Q: What does r²SCAN on HSE06 geometries give for the point defect Mo_Al in AlN (aluminum nitride) (charge -1, spin 2, about C1 symmetry, nucleus: Al with 4 N at 1.86 to 1.91 Å, 3.13 Å from the atom with the most spin) (remark: the sign means little, as η is near 1)?
A: The ²⁷Al nuclear quadrupole coupling constant (NQCC) is -3.42 MHz.

Q: What does hybrid DFT (HSE06) give for the (Va_Al + Zn_Al) complex in α-alumina (charge -2, spin 1, about C1 symmetry, nucleus: Al with 6 O at 1.83 to 1.99 Å, 1.92 Å from the atom with the most spin)?
A: The ²⁷Al nuclear quadrupole coupling constant (NQCC) is 3.21 MHz, the EFG asymmetry parameter η is 0.46, the Voronoi spin population of the atom is -0.006 electrons, the Ns↑ − Ns↓ in the atom's PAW sphere is -0.003 electrons, the p-projected spin magnetization within the atom's PAW sphere is -0.004 electrons and the integrated d spin density inside the atomic PAW sphere is -0.001 electrons.